DFT results

formula & symmetry & method & K$_0$ [GPa] \\
\hline
La$_5$Ti$_2$O$_{12}$ & No. 12 & r2SCAN meta-GGA & 136 \\